Calculated properties

r²SCAN+rVV10 gives PbI2 [P63mc] a theoretical 1L band gap of 2.95 eV, a theoretical minimum direct band gap of the monolayer of 3.29 eV and a theoretical single-layer band gap including spin-orbit interaction of 2.12 eV.
hybrid DFT (HSE06) gives Dy on the La site in La2SiO5 [P21/c] (4e (0.01, 0.12, 0.23)) (remark: further charges may be stable; 4f levels left out) a charge-state transition level (2+/0) referenced to the VBM of 0.84 eV, a charge-state transition level (2+/0) under the CBM of 5.40 eV, a charge-state transition level (0/-) referenced to the VBM of 5.93 eV and a charge-state transition level (0/-) under the CBM of 0.31 eV.